We ran r2SCAN ΔSCF on r2SCAN+rVV10 geometries on a surface Hf atom (bonded to 6 O, and to N of the adsorbate; 3.0 Å below the adsorbate-free surface's top heavy atom) beside the adsorbed product of the step O-H* + ZrCp(NMe2)3 → O-Zr(C5H5)(NMe2)2* + HNMe2 on a-HfO2 with OH coverage of 6.7 nm⁻² (adsorbed at a surface density of 0.84 × 10¹⁴ per cm²) (remark: its lab check passed, but had no case like this; one small patch, and a learned potential made the glass; its calibration, in a metal, may not carry over; the product may have lower forms; less sure for a transition metal in a compound) and found that its core-level Hf 4f7/2 binding energy (from the vacuum level of the adsorbate-free surface, calibrated to one measured line) is 20.91 eV.